Simulation summary

With r2SCAN+rVV10, we obtain for AlMe2(OiPr) adsorbed on bare rutile SnO2(110) (molecular adsorption, coverage 0.78 nm⁻²) (remark: the gap nearly closes, so it's sensitive to the cell and method; at best metastable, as a reacted form is lower in r2SCAN+rVV10) a d_min(O_ads-Sn_surf) of 2.10 Å, a d_min(Al_ads-O_surf) of 1.84 Å, a largest adsorption-induced change in Al-O bond length of 0.201 Å, a largest adsorption-induced change in C-O bond length of 0.057 Å and a largest adsorption-induced change in Al-C bond length of 0.019 Å.